DFT results

Calculations on a P-for-N substitution (PN) in SrLaRh2N2 [P-4m2] (site fraction 1/8) with r2SCAN meta-GGA yield a substitution energy of 1.00 eV. Calculations on a Mg-for-Au substitution (MgAu) in fischesserite Ag3AuSe2 (site fraction 1/4) with HSE06 hybrid DFT (remark: doubtful: it includes the strain energy of another functional's geometry) yield a substitution energy of -0.33 eV. Calculations on Mg substituting for Ga in D03 Fe3Ga [Fm-3m] (1 in 8) with r2SCAN meta-GGA yield a substitution energy of 1.14 eV. Calculations on a Nb-for-Ta substitution (NbTa) (14-fold site) in Zr2Ta3Ge4 [P21/c] (site fraction 1/12) with PET-MAD-S 1.6 (machine-learned potential) yield a substitution energy of -0.24 eV.